Simulation summary

Ba4HfO6 in R-3c, (01-12) surface, O termination above Ba and HfO and, on the other side, O termination above 2 Ba, O, O, Ba and O
functional: r2SCAN meta-GGA
mean specific surface energy: 0.93 J/m²
energy of the lowest unoccupied surface state below the CBM: 1.51 eV
mean surface stress (fxx + fyy)/2 (tension positive): -0.2 N/m

Zn2Sn2AsP3 in C2, (20-1) surface, half a layer of Zn termination above P
functional: r2SCAN meta-GGA
mean specific surface energy: 0.93 J/m²
mean surface stress (fxx + fyy)/2 (tension positive): 0.9 N/m

Ag2ZnF5 in Cc, (001) surface, F termination above Ag
functional: r2SCAN meta-GGA
mean specific surface energy: 0.41 J/m²
mean surface stress (fxx + fyy)/2 (tension positive): 0.5 N/m

Nb4CuSi in P4/mcc, (001) surface, Cu (out of CuSi) termination above 4 Nb and, on the other side, Si (out of CuSi) termination above 4 Nb
functional: r2SCAN meta-GGA
mean specific surface energy: 2.55 J/m²
mean surface stress (fxx + fyy)/2 (tension positive): 2.6 N/m

Zn2MnTe3 in Cc, (33-1) surface, Zn2MnTe3 termination above Zn2MnTe3
functional: r2SCAN+rVV10
mean specific surface energy: 0.47 J/m²
mean surface stress (fxx + fyy)/2 (tension positive): 0.3 N/m

Y8CuAl3 in P6_3mc, (10-11) surface, Y termination above 2 Al and, on the other side, Cu termination above Y3Al
functional: r2SCAN meta-GGA
mean specific surface energy: 1.21 J/m²
mean surface stress (fxx + fyy)/2 (tension positive): 0.9 N/m

Y2Ru2Si2C in C2/m, (100) surface, ending in C over Y and, on the other side, ending in Y over Si
functional: r2SCAN meta-GGA
mean specific surface energy: 1.93 J/m²
mean surface stress (fxx + fyy)/2 (tension positive): 1.3 N/m

Gd2Tl in P6_3/mmc, (0001) surface, GdTl termination above Gd and, on the other side, Gd termination above GdTl
functional: r2SCAN meta-GGA
mean specific surface energy: 1.01 J/m²
mean surface stress (fxx + fyy)/2 (tension positive): 0.9 N/m

millerite (nickel sulphide), (02-21) surface, Ni termination above 2 S and, on the other side, S termination above 2 Ni
functional: r2SCAN meta-GGA
mean specific surface energy: 0.65 J/m²
mean surface stress (fxx + fyy)/2 (tension positive): 1.4 N/m

Ba2La2Co4O11 in Pmmm, (010) surface, Ba2O2 termination above 2 Co and, on the other side, 2 Co termination above O
functional: r2SCAN meta-GGA
mean specific surface energy: 0.96 J/m²
mean surface stress (fxx + fyy)/2 (tension positive): 2.0 N/m

Ba4IrO6 in R-3c, (10-11) surface, O termination above 2 Ba and, on the other side, Ba termination above 2 O
functional: r2SCAN meta-GGA
mean specific surface energy: 0.93 J/m²
mean surface stress (fxx + fyy)/2 (tension positive): 0.6 N/m

Ca2FeNi3Ge4 in P-4m2, (001) surface, ending in Ni over 2 Ge and, on the other side, ending in Ca over Ge
functional: r2SCAN meta-GGA
mean specific surface energy: 1.39 J/m²
mean surface stress (fxx + fyy)/2 (tension positive): 0.7 N/m

La4IrPtAu2 in P2/m, (001) surface, ending in 2 La over IrPt and, on the other side, ending in 2 Au over 2 La
functional: r2SCAN meta-GGA
mean specific surface energy: 0.86 J/m²
mean surface stress (fxx + fyy)/2 (tension positive): 0.3 N/m

SrMgSi2 in Pnma, (100) surface, Sr (out of SrMg) termination above Si and, on the other side, Mg (out of SrMg) termination above Si
functional: r2SCAN meta-GGA
mean specific surface energy: 0.91 J/m²
mean surface stress (fxx + fyy)/2 (tension positive): 1.1 N/m

D03 Fe3Ga in Fm-3m, (111) surface, ending in Fe over Ga and, on the other side, ending in Fe over Fe and Ga
functional: r2SCAN meta-GGA
mean specific surface energy: 2.19 J/m²
mean surface stress (fxx + fyy)/2 (tension positive): -0.3 N/m

C14H12CdN8S2 in P-1, (001) surface, S termination above C and, on the other side, H termination above N
functional: r2SCAN+rVV10
mean specific surface energy: 0.23 J/m²
mean surface stress (fxx + fyy)/2 (tension positive): 0.1 N/m

Ti2Sn in P6_3/mmc, (0001) surface, TiSn termination above Ti and, on the other side, Ti termination above TiSn
functional: r2SCAN meta-GGA
mean specific surface energy: 1.64 J/m²
mean surface stress (fxx + fyy)/2 (tension positive): 1.3 N/m

AgMnSnS4 in Imma, (110) surface, half a layer of Ag termination above S
functional: r2SCAN meta-GGA
mean specific surface energy: 0.45 J/m²
mean surface stress (fxx + fyy)/2 (tension positive): 1.6 N/m

Zr8ON2 in C2/m, (110) surface, O termination above Zr and, on the other side, Zr termination above Zr and Zr
functional: r2SCAN meta-GGA
mean specific surface energy: 2.06 J/m²
mean surface stress (fxx + fyy)/2 (tension positive): 2.1 N/m

Zn2SnGeP4 in I-4, (101) surface, ending in half a plane of Zn over P
functional: r2SCAN meta-GGA
mean specific surface energy: 1.03 J/m²
mean surface stress (fxx + fyy)/2 (tension positive): 1.3 N/m

YNi4Al8 in I4/mmm, (100) surface, Al termination above Al and 4 Ni and, on the other side, YAl4 termination above Al
functional: r2SCAN meta-GGA
mean specific surface energy: 1.59 J/m²
mean surface stress (fxx + fyy)/2 (tension positive): 2.5 N/m

CeRu4P12 in Im-3, (110) surface, P termination above 2 P and, on the other side, 2 P termination above Ru2P2
functional: r2SCAN meta-GGA
mean specific surface energy: 1.64 J/m²
mean surface stress (fxx + fyy)/2 (tension positive): -0.5 N/m

Mg2CoRh5B2 in P4/mbm, (110) surface, 2 Co termination above MgRh2 and, on the other side, MgRh2 termination above B
functional: r2SCAN meta-GGA
mean specific surface energy: 2.10 J/m²
mean surface stress (fxx + fyy)/2 (tension positive): 2.1 N/m

DyPtP in P-6m2, (10-10) surface, Dy termination above Pt and, on the other side, P termination above Pt
functional: r2SCAN meta-GGA
mean specific surface energy: 1.82 J/m²
mean surface stress (fxx + fyy)/2 (tension positive): 0.8 N/m

LaMgZn in P-62m, (11-21) surface, half a layer of MgZn termination above La and, on the other side, half a layer of MgZn termination above 2 Zn
functional: r2SCAN meta-GGA
mean specific surface energy: 0.97 J/m²
mean surface stress (fxx + fyy)/2 (tension positive): 0.6 N/m

Zr5S8 in R-3m, (10-11) surface, ending in half a plane of S over 2 Zr and, on the other side, ending in half a plane of S over 3 Zr
functional: r2SCAN meta-GGA
mean specific surface energy: 0.83 J/m²
mean surface stress (fxx + fyy)/2 (tension positive): 1.2 N/m

MgZrZnIn in Pmmm, (001) surface, MgZn termination above ZrIn and, on the other side, ZrIn termination above MgZn
functional: r2SCAN meta-GGA
mean specific surface energy: 1.28 J/m²
mean surface stress (fxx + fyy)/2 (tension positive): 0.9 N/m

Y2NiAs2 in P6_3/mmc, (0001) surface, half a layer of Y termination above As and, on the other side, half a layer of Y termination above NiAs
functional: r2SCAN meta-GGA
mean specific surface energy: 1.76 J/m²
mean surface stress (fxx + fyy)/2 (tension positive): -0.5 N/m

HgCdTeSe in R3m, (0001) surface, Te termination above Hg and, on the other side, Cd termination above Se
functional: r2SCAN+rVV10
mean specific surface energy: 0.63 J/m²
mean surface stress (fxx + fyy)/2 (tension positive): 0.0 N/m

VMn2NiP2 in Pmc2_1, (102) surface, P termination above V and, on the other side, P termination above Mn
functional: r2SCAN meta-GGA
mean specific surface energy: 1.37 J/m²
mean surface stress (fxx + fyy)/2 (tension positive): 1.2 N/m

C15 YIr2, (100) surface, 2 Ir termination above Y and, on the other side, Y termination above 2 Ir
functional: r2SCAN meta-GGA
mean specific surface energy: 2.21 J/m²
mean surface stress (fxx + fyy)/2 (tension positive): 2.5 N/m

ScTiRu2 in Fm-3m, (100) surface, 2 Ru termination above ScTi and, on the other side, ScTi termination above 2 Ru
functional: r2SCAN meta-GGA
mean specific surface energy: 2.76 J/m²
mean surface stress (fxx + fyy)/2 (tension positive): 1.4 N/m